First-principles data

LiBeN (No. 14) | N12 | E_form -0.70 eV/atom
SrLaAuGe (No. 216) | r2SCAN+SOC | density of electronic states g(E) within roughly 0.2 eV on either side of the Fermi level 0.132 states/eV per atom